{"compound": "(0001) surface of β-Si3N4 with 6.0 NH2 nm⁻² and 6.0 NH nm⁻²", "system": "etch step (*N)2TiF2 + HF(g) + H2O(g) → (*N)TiF3 + *NH + H2O(g) (HF breaking the Ti-N back bond, with H2O as the proton's relay; once the site has reacted with 1 HF; Ti in place of the reacting Si atom; the site also has a dative bond to *NH2), in-plane supercell area: 1.50 nm2", "method": "ωB97M-V//r²SCAN+rVV10", "remark": "not checked against measurements; a better way to the gas may need less", "desorption energy of the gaseous product [eV]": 0.50}
{"compound": "Ge(111) with one H bonded to every outermost Ge atom", "system": "etch step (*Ge)2GeI2 → the surface without it + GeI2(g) (GeI2 leaving; once the site has reacted with 1 HI), in-plane supercell area: 1.25 nm2", "method": "RPBE//r²SCAN+rVV10", "remark": "r2SCAN+rVV10 missed its lab check on desorption; the product is barely a minimum", "desorption energy of the gaseous product [eV]": -0.38}